Simulation summary

baddeleyite-type HfO2, Ta_i center, spin state with total moment 1 μB for defect charge +4 and 0 μB for defect charge +3
functional: DD-r2SCAN
remark: the spin is unsure; an unsure charge correction; the host also self-traps holes; such values missed their lab check
PL band width W(0 K) for hole capture by the +3 state: 0.49 eV

wurtzite GaN in P63mc, Re on Ga's site, net spin 0 μB at charge +4 and 1 μB at charge +3
functional: r2SCAN meta-GGA
remark: an unsure charge correction; one charge would lose its carrier to a band; such values missed their lab check
photoluminescence linewidth at 0 K for recombination of a conduction-band electron with the defect in charge state +4: 0.42 eV